First-principles data

Compound, System, Theory, Remark, Ionisation energy [eV]
WMoSeS2Te, "sheet, +1.6% uniaxial strain along a shortest lattice vector", DFT-LDA, doubtful, 6.12